{"formula": "Cd3 Mg1 S6 Zn2", "sg": "No. 156", "xc": "PET-OMat-S (machine-learned potential)", "average volume per atom [Å³ per atom]": 23.6}